Calculated properties

With ωB97X-D3(BJ), we obtain for gaseous In(vinyl)2 (name: divinylindium) a r(In-C) (center to ligand) of 2.166 angstrom and a C–In–C angle of 114 °.

Calculations on gaseous InEt3 with PBE0-D3(BJ) yield a R(In-C), central atom-ligand of 2.179 angstrom, an IAO atomic charge at the In center of 0.94 e and a Bader partial charge on the In centre of 1.20 e.